Computed values

crystal & symmetry & case & theory & remark & result & experimental value \\
\hline
GeV2C2Sn & I-4m2 & - & r2SCAN & - & theoretical density 5.381 g/cm³; average distance from each atom to its closest neighbor 2.102 Å; lattice parameter along the a axis 3.348 Å; unit cell dimension c 17.46 Å; mean bond length between the V site and its 2 nearest neighbours 1.968 Å & - \\
monoclinic C18H8O4 & P21/c & - & HSE06+D3 & - & theoretical density 1.552 g/cm³; average distance from each atom to its closest neighbor 1.215 Å; lattice parameter along the a axis 5.845 Å; length of lattice vector b 7.276 Å; unit cell dimension c 29.04 Å; conventional-cell β 93.02 ° & - \\
monoclinic cadmium tin oxide Cd2Sn3O8 & C2/m & - & r2SCAN & - & theoretical density 6.621 g/cm³; average distance from each atom to its closest neighbor 2.088 Å; lattice parameter along the a axis 10.94 Å; length of lattice vector b 6.328 Å; unit cell dimension c 5.387 Å; conventional-cell β 107.6 ° & - \\
tetragonal intermetallic Fe2ZrSn2 & I4/mmm & - & PBEsol & - & theoretical density 8.070 g/cm³; average distance from each atom to its closest neighbor 2.658 Å; lattice parameter along the a axis 3.844 Å; unit cell dimension c 12.26 Å; mean bond length between the Sn site and its 5 nearest neighbours 2.598 Å & - \\
orthorhombic intermetallic Rh2NiCuAl4 & Amm2 & - & r2SCAN & - & theoretical density 7.047 g/cm³; average distance from each atom to its closest neighbor 2.528 Å; lattice parameter along the a axis 4.209 Å; length of lattice vector b 5.739 Å; unit cell dimension c 8.505 Å; mean bond length between the Rh site and its 14 nearest neighbours 2.721 Å & - \\
Tl2S & C2/m & - & r2SCAN & - & theoretical density 8.025 g/cm³; average distance from each atom to its closest neighbor 2.950 Å; lattice parameter along the a axis 14.35 Å; length of lattice vector b 3.812 Å; unit cell dimension c 7.150 Å; conventional-cell β 111.1 ° & Tl2S (R-3): density = 8460 kg/m³ (298 K) \\
orthorhombic gallium vanadium sulfide GaVS4 & Pnc2 & - & PBEsol & - & theoretical density 4.006 g/cm³; average distance from each atom to its closest neighbor 2.312 Å; lattice parameter along the a axis 6.021 Å; length of lattice vector b 5.048 Å; unit cell dimension c 6.789 Å; mean first-shell distance at the S site 2.363 Å & - \\
tetragonal intermetallic Zr4Ni4LiAg & P4/mbm & - & r2SCAN & - & theoretical density 7.177 g/cm³; average distance from each atom to its closest neighbor 2.650 Å; lattice parameter along the a axis 7.181 Å; unit cell dimension c 6.412 Å & - \\
Ni2Cu2In5Bi & P3m1 & - & r2SCAN & - & theoretical density 8.873 g/cm³; average distance from each atom to its closest neighbor 2.687 Å; lattice parameter along the a axis 4.462 Å; unit cell dimension c 11.15 Å; mean bond length between the Cu site and its 11 nearest neighbours 2.837 Å & - \\
V4WCr3N4 & Amm2 & - & r2SCAN & - & theoretical density 8.331 g/cm³; average distance from each atom to its closest neighbor 1.990 Å; lattice parameter along the a axis 2.873 Å; length of lattice vector b 5.743 Å; unit cell dimension c 14.49 Å; mean bond length between the V site and its 5 nearest neighbours 2.065 Å & - \\
triclinic Hg4Sn4PNAs6 & P1 & - & PBEsol & - & theoretical density 7.098 g/cm³; average distance from each atom to its closest neighbor 2.455 Å; lattice parameter along the a axis 7.120 Å; length of lattice vector b 7.237 Å; unit cell dimension c 8.443 Å & - \\
orthorhombic GeTe5 & Cmcm & - & r2SCAN+rVV10 & - & theoretical density 5.819 g/cm³; average distance from each atom to its closest neighbor 2.951 Å; lattice parameter along the a axis 3.958 Å; length of lattice vector b 16.75 Å; unit cell dimension c 12.24 Å; mean bond length between the Ge site and its 8 nearest neighbours 3.312 Å & - \\
orthorhombic germanium carbide & Imm2 & - & rev-vdW-DF2 & - & theoretical density 4.412 g/cm³; average distance from each atom to its closest neighbor 1.789 Å; lattice parameter along the a axis 3.020 Å; length of lattice vector b 14.20 Å; unit cell dimension c 5.946 Å; mean first-shell distance at the Ge site 1.867 Å & - \\
triclinic SrVSbO6 & P-1 & P-1 ordering, 67% unlike pairs & r2SCAN & - & theoretical density 4.708 g/cm³; average distance from each atom to its closest neighbor 1.898 Å; lattice parameter along the a axis 5.157 Å; length of lattice vector b 7.294 Å; unit cell dimension c 7.512 Å & - \\
rhombohedral bismuth iridium fluoride BiIrF6 & R-3 & - & r2SCAN & - & theoretical density 7.189 g/cm³; average distance from each atom to its closest neighbor 2.049 Å; lattice parameter along the a axis 5.201 Å; unit cell dimension c 15.24 Å; mean bond length between the Ir site and its 6 nearest neighbours 2.016 Å & - \\
MnNi5Al & P4/mmm & - & PBEsol & not the ground state & theoretical density 7.572 g/cm³; average distance from each atom to its closest neighbor 2.422 Å; lattice parameter along the a axis 3.484 Å; unit cell dimension c 6.784 Å; mean first-shell distance at the Ni site 2.513 Å & - \\
orthorhombic intermetallic Mn3CuPtNi7 & Pmmm & - & PBEsol & - & theoretical density 10.19 g/cm³; average distance from each atom to its closest neighbor 2.475 Å; lattice parameter along the a axis 3.540 Å; length of lattice vector b 3.590 Å; unit cell dimension c 10.70 Å; mean bond length between the Mn site and its 12 nearest neighbours 2.522 Å & - \\
GeSb & R3m & - & r2SCAN+rVV10 & - & theoretical density 5.518 g/cm³; average distance from each atom to its closest neighbor 2.553 Å; lattice parameter along the a axis 4.077 Å; unit cell dimension c 24.39 Å; mean bond length between the Ge site and its 4 nearest neighbours 2.604 Å & - \\
trigonal strontium magnesium telluride SrMg2Te3 & P-3m1 & - & HSE06 & - & theoretical density 4.862 g/cm³; average distance from each atom to its closest neighbor 3.038 Å; lattice parameter along the a axis 4.360 Å; unit cell dimension c 10.77 Å; mean bond length between the Mg site and its 6 nearest neighbours 3.004 Å & - \\
orthorhombic intermetallic Sc2CoNiZn2 & Pmna & - & r2SCAN & - & theoretical density 6.347 g/cm³; average distance from each atom to its closest neighbor 2.593 Å; lattice parameter along the a axis 5.005 Å; length of lattice vector b 5.143 Å; unit cell dimension c 6.876 Å & - \\
AgSbF6 & Fm-3m & - & r2SCAN & - & theoretical density 3.576 g/cm³; average distance from each atom to its closest neighbor 1.964 Å; lattice parameter along the a axis 8.610 Å & AgSbF6 (KSbF6 type, cubic, Ia-3): density = 4.75 g/cm³ (pycnometry) \\
AuCu2GaS4 & C2 & - & r2SCAN & - & theoretical density 5.681 g/cm³; average distance from each atom to its closest neighbor 2.291 Å & - \\
rhombohedral potassium lithium thallium arsenide KLiTlAs & R3m & - & PBEsol & - & theoretical density 4.883 g/cm³; average distance from each atom to its closest neighbor 2.873 Å; lattice parameter along the a axis 4.379 Å; unit cell dimension c 19.99 Å; mean bond length between the As site and its 3 nearest neighbours 2.529 Å & - \\
KHCl2 & R-3m & - & HSE06 & - & theoretical density 1.463 g/cm³; average distance from each atom to its closest neighbor 1.960 Å; lattice parameter along the a axis 4.924 Å; unit cell dimension c 18.01 Å; mean first-shell distance at the Cl site 1.549 Å & - \\